Task: estimate the r2SCAN meta-GGA result for SrPd2Al8 (C2/m).
Answer: CIELAB lightness L* 80, redness (a*) 2, colour coordinate b* -1 and C* value in CIELAB color space 2